Calculated properties

formula	symmetry	case	method	remark	result
SiO2(101) (α-cristobalite, single SiOH: 4.9 nm⁻²)	-	surface O atom (bonded to Si, and to Hf of the adsorbate; 0.3 Å below the adsorbate-free surface's top heavy atom) beside the adsorbed product of the step O-H* + Hf(MeCp)2Me(OMe) → O-Hf(MeCp)Me(OMe)* + MeCpH, surface coverage 0.61 nm⁻²	r²SCAN+rVV10	the product may have lower forms	d(O–Si) 1.60 angstrom; substrate–adsorbate bond distance d(O–Hf) 1.95 angstrom
Si3N4	P63/m	β-Si3N4-type structure, in compression along [10-10], other stresses relaxed	r2SCAN	-	stored elastic energy at 0.8% strain in compression 0.7 meV atom⁻¹; stored elastic energy at 2% strain in compression 4.5 meV atom⁻¹; stored elastic energy at 4% strain in compression 17.6 meV atom⁻¹; stored elastic energy at 6% strain in compression 39.0 meV atom⁻¹; stored elastic energy at 8% strain in compression 68.1 meV atom⁻¹; stored elastic energy at 10% strain in compression 104.2 meV atom⁻¹
non-crystalline HfO2 with 6.7 surface OH groups per square nanometer	-	reaction O-H* + HfI4 → O-HfI3* + HI at a full inhibitor layer of acetylacetone (enol) (bound by Hacac + OH* → C5H7O2* + H2O; 3.3 per nm²), less one molecule per cell,, A = 1.19 nm², P = 10 Pa	transition-state theory on ωB97M-V//r²SCAN+rVV10	not checked against measurements; an unconfirmed saddle; one patch of a glass that a learned potential made; with estimated vibrations	Arrhenius activation energy of the reaction from the adsorbed state at 250 °C 1.35 eV; lg(k/s⁻¹) for the reaction starting from the adsorbed state, 250 °C 0.1; log10 of the backward rate constant (s⁻¹) at 250 °C -0.8; log10 of the reaction probability at 250 °C -0.4
amorphous-phase InGaZnO4	-	O atom (neighbours Zn at 1.92 Å (which has 4 O), In at 2.00 Å (4 O), In at 2.07 Å (6 O)), melt-quench model no. 8, without defects, 1 eV smearing, energy calibration from the experimental ZnO peak position	LAK with a full core hole on r²SCAN geometries	such values missed their lab check; a learned potential made the glass	O K-edge absorption onset at a cross section of 0.25 Mb 531.31 eV; O K-edge XAS centroid (528–548 eV) 538.52 eV; O K-edge XANES peak energy (peak 1 of 4) 533.4 eV; absorption peak position E_peak at the O K edge (peak 2 of 4) 537.4 eV; energy of the 3rd of 4 peaks in the O K-edge XAS spectrum 540.2 eV; 4th peak energy in O K-XANES (of 4 peaks) 544.9 eV
gas-phase ligand-exchange reaction NbBr5 + AlH(CH3)2 → NbHBr4 + Al(CH3)2Br	-	-	r²SCAN-D4//ωB97X-D3(BJ)	not checked against measurements	enthalpy change of the reaction at 298 K -68.8 kJ mol⁻¹
N on O's site in amorphous In-Ga-Zn oxide (In:Ga:Zn = 1:2:1)	-	at an O site originally bonded to Ga at 1.85 Å, Zn at 1.94 Å, In at 2.27 Å	HSE06	a learned potential made the glass; not checked against measurements, and a related check on crystals missed; one site in one model	(1+/1-) defect level above the top of the valence band 1.68 eV
gas-phase dissociation MoCp2(OMe)2⁺ → MoCp2(OMe) + OCH3⁺ (rearranged)	-	-	ωB97M-V//ωB97X-D3(BJ)	not checked against measurements	0 K dissociation energy 3.45 eV
amorphous-phase In2O3	-	In atom (bonded to 5 O; 3.67 Å from the defect) at interstitial H (charge -1; as a hydroxyl; nearest metals In at 2.9 Å, In at 2.9 Å, In at 2.9 Å, In at 3.0 Å and In at 3.0 Å)	HSE06 on r²SCAN geometries	such values missed their lab check, which had only other elements; a learned potential made the glass; it may ionize in a larger cell; metals trap two of the electrons, and in HSE06 such forms are almost never as stable as charge +1; includes a lasting rearrangement of the glass	¹¹⁵In C_Q 125 MHz